Calculated properties

compound & space group & system & method & result \\
\hline
MnPd5 & Amm2 & neutral Pd vacancy (site 1 of 3), 36-atom cell & PBEsol+DMFT & largest paramagnetic-state d-shell local moment at long times 4.161 Bohr magnetons; maximum short-time (τ = 0) d-shell moment 4.231 Bohr magnetons \\
Co3Ge2 & R-3m & (10-11) surface, 8.3 Å film & PBEsol+DMFT & largest paramagnetic-state d-shell local moment at long times 0.860 Bohr magnetons; maximum short-time (τ = 0) d-shell moment 1.575 Bohr magnetons; QP mass enhancement 1.892 \\
Co2PtNi2(110) surface & #139 & t_film = 7.3 Å & PBEsol+DMFT & largest paramagnetic-state d-shell local moment at long times 1.554 Bohr magnetons; maximum short-time (τ = 0) d-shell moment 1.862 Bohr magnetons; QP mass enhancement 3.636 \\
CrIr3(0001) surface & #194 & t_film = 4.3 Å & PBEsol+DMFT & largest paramagnetic-state d-shell local moment at long times 2.446 Bohr magnetons; maximum short-time (τ = 0) d-shell moment 3.075 Bohr magnetons \\
TaCo2Al & #225 & Sc on the Ta site (ScTa), 1 in every 8 substituted & PBEsol+DMFT & largest paramagnetic-state d-shell local moment at long times 0.511 Bohr magnetons; maximum short-time (τ = 0) d-shell moment 1.461 Bohr magnetons \\
MgVRuCo & #216 & - & PBEsol+DMFT & largest paramagnetic-state d-shell local moment at long times 0.099 Bohr magnetons; maximum short-time (τ = 0) d-shell moment 1.838 Bohr magnetons \\
Ni2AuCu & #119 & - & PBEsol+DMFT & largest paramagnetic-state d-shell local moment at long times 0.332 Bohr magnetons; maximum short-time (τ = 0) d-shell moment 1.009 Bohr magnetons; QP mass enhancement 2.298 \\
YFe2Ge2 & #139 & As on the Ge site (AsGe), dopant: As, 10% & PBEsol+DMFT & largest paramagnetic-state d-shell local moment at long times 0.563 Bohr magnetons; maximum short-time (τ = 0) d-shell moment 1.818 Bohr magnetons \\